Simulation summary

1. amorphous Ga-Zn oxide (Ga:Zn = 1:5), Zn atom (bonded to 4 O; 2.44 Å from the defect) at interstitial H (charge -1; as a hydroxyl; nearest metals Zn at 2.2 Å, Zn at 2.4 Å, Zn at 2.4 Å, Zn at 2.4 Å and Zn at 2.8 Å): DFT-r2SCAN (remark: such values missed their lab check; a learned potential made the glass; it may ionize in a larger cell; metals trap two of the electrons, and in HSE06 such forms are almost never as stable as charge +1; includes a lasting rearrangement of the glass) ⁶⁷Zn quadrupolar coupling constant C_Q -11.6 MHz, EFG asymmetry parameter η 0.86
2. a-SiO2 (4.1 F/nm²), N atom (bonded to 3 C, and to Si of the surface) of intact adsorbed NMe3, coverage 0.69 × 10¹⁴ cm⁻²: HSE06 ΔSCF on r²SCAN+rVV10 geometries (remark: its lab check passed, but had no case like this; one small patch, and a learned potential made the glass; the surface is metastable, as it has a lower form) N 1s binding energy (referenced to the vacuum level of the adsorbate-free surface, calibrated to one measured line) 406.82 eV
3. gallium phosphide, substitutional Ti impurity at the Ga site, spin magnetic moments of 0 and 1 μB in charge states +1 and 0, respectively: DD-r²SCAN (remark: such barriers missed their lab check, and real ones can be far lower) classical h⁺ capture barrier (CCD curve crossing, q_initial = 0) 0.52 eV, Eb (Marcus), hole capture, q = 0 0.48 eV
4. Ge4Se3S (P-1), Mo on Ge's site, an ordered alloy, on the 2i site with 1 S + 2 Se neighbours at a mean 2.53 Å, in the growth that favours it most, with chemical potentials relative to the elements of -1.78 eV for Mo and 0 eV for Ge: r²SCAN+rVV10 with HSE06 band edges (remark: not checked against measurements) formation energy at the VBM for charge state +2 2.44 eV, formation energy at the VBM for charge state +1 2.09 eV, formation energy at the VBM for charge state 0 2.77 eV, formation energy at the VBM for charge state -1 3.69 eV, formation energy at the VBM for charge state -2 4.88 eV, defect formation energy E^f for a mid-gap Fermi level 2.77 eV
5. clean monoclinic HfO2(-111) surface, S atom (bonded to H and C, and to Hf of the surface; donating an H bond to O) of intact adsorbed MeSH, coverage 0.76 × 10¹⁴ cm⁻²: r²SCAN ΔSCF on r²SCAN+rVV10 geometries (remark: not checked against measurements; at best metastable, as a reacted form is lower) core-level S 2p3/2 binding-energy shift (relative to S bonded to H and C in gaseous MeSH) -0.79 eV, initial-state part of the S 2p3/2 shift (relative to S bonded to H and C in gaseous MeSH) 0.99 eV, final-state (screening) part of the S 2p3/2 shift (relative to S bonded to H and C in gaseous MeSH) -1.78 eV
6. freestanding (001)-oriented monoclinic Hf0.5Zr0.5O2 (P21/c) thin film with a thickness of 6 cation layers, Hf and Zr in alternate planes, 2×1 cell, bare, doped with 2 Sm for Hf and 1 O vacancy per 53 Å² cell, dopants in the outermost cation layer at the face with the lower vacuum level before doping: PBEsol on r²SCAN+rVV10 geometries (remark: the same calculation in r2SCAN+rVV10 missed its lab check; includes a rearrangement of a face with the dopants in the middle) samarium segregation energy relative to the mid-slab position, negative values favorable -0.834 eV per Sm
7. gallium arsenide, Ta interstitial, spin magnetic moments of 3 and 2 μB in charge states +2 and +1, respectively: DFT-HSE06 charge-state transition level (2+/+) referenced to the VBM 0.88 eV, charge-state transition level (2+/+) under the CBM 0.46 eV
8. ordered Ga0.25Al0.75P (No. 215), substitutional Mn impurity at the Ga site, ordered alloy: DFT-HSE06 (remark: this method missed its lab check) highest stable defect charge state 1 e, minimum stable charge q_min -1 e
9. amorphous In-Zn-O with In:Zn = 1:1, In atom (bonded to 5 O and 1 H; to 6 O without the defect; 2.01 Å from the defect) at an O vacancy holding two H (charge +2; as one H on metal and a hydroxyl; the missing O was bonded to 2 In and 2 Zn; nearest metals Zn at 1.9 Å, In at 2.1 Å, Zn at 2.6 Å, In at 3.0 Å and In at 3.6 Å): LAK on r²SCAN geometries (remark: such values missed their lab check, which had only other elements; a learned potential made the glass) C_Q(¹¹⁵In) -148 MHz
10. Zr at the (20-21)[1-210] symmetric tilt grain boundary in hcp Ru, substituting on the most compressed Ru site, one solute atom per 0.72 nm²: DFT-r2SCAN (remark: this method missed its lab check) segregation energy relative to a substitutional site in bulk Ru (negative = favorable segregation) 0.16 eV
11. the gas-phase oxidative addition Rh(CH2CHCH2)(CO) + SiHCl3 → RhH(CH2CHCH2)(SiCl3)(CO): ωB97X-D3(BJ) (remark: the bond is only partly broken in the product) Hirshfeld atomic charge q(Rh) in the product 0.20 e
12. indium phosphide, substitutional Ga impurity at the P site, charge state -1, total spin 1/2, approximate point group C1: r²SCAN on HSE06 geometries summed spin population Σρ(Ga) 0.29 electrons, summed spin population Σρ(In) 0.32 electrons, summed spin population Σρ(P) 0.39 electrons
13. monolayer MoS2, after adsorbing 1.4 H per nm², reaction 1/2 H2(g) → H(surface), 1.40 nm² cell: HSE06//r²SCAN+rVV10 (remark: not checked against measurements) coverage-averaged reaction energy, 0 → this coverage 1.34 eV
14. protolytic elimination of CH4 from BH(CH3)2 + H2 to form BH2CH3 in the gas phase: CCSD(T)//ωB97X-D3(BJ) (remark: the same calculation in ωB97M-V missed its lab check on activation energies) Δ‡H at 298 K (singlet PES, referenced to separated reactants) 103.4 kJ mol⁻¹
15. RhCl3 adsorbed on Rh(111) already carrying 23.8 B adatoms per square nanometre, A = 1.01 nm²: optB88-vdW//rev-vdW-DF2 (remark: the same calculation in rev-vdW-DF2 missed its lab check on clean surfaces; the surface itself rearranges; the layer rearranges into a lower form than its reference; an adsorbed state may be short-lived; it may split as it lands; the layer has a lower arrangement that the search missed) chemisorption or physisorption energy (negative if bound) -5.51 eV
16. amorphous In-Ga-Zn-O (In:Ga:Zn = 2:1:3), O atom (neighbours Ga at 1.84 Å (which has 4 O), Zn at 2.01 Å (3 O), Zn at 2.07 Å (4 O), In at 2.23 Å (6 O); 2.29 Å from the defect) at an O vacancy (charge +2; the missing O was bonded to 1 Ga and 2 Zn; nearest metals Zn at 2.0 Å, Ga at 2.4 Å, Zn at 2.7 Å, Zn at 2.8 Å and Ga at 3.3 Å): r²SCAN ΔSCF (remark: not checked against measurements; a learned potential made the glass; includes a lasting rearrangement of the glass; without the cell's charged background, about 0.2 eV higher per unit of positive charge) O 1s chemical shift in binding energy, referenced to the average of all O sites in the defect-free film 0.46 eV